Computed values

Co2GeSi(001) (space group P21, No. 4), 13.5 Å thick by LDA (remark: doubtful: it includes the strain energy of another functional's geometry) -> γ_surf 2.39 J m⁻²
anti-CdI2-type Ti2O (space group P-3m1), (11-20) surface, 7.4 Å film by GGA-PBE -> γ_surf 2.14 J m⁻²